compound	space group	method	calculated min. direct gap [eV]
ordered Sc0.5Ga0.5N	No. 115	GW (G₀W₀@PBE)	3.761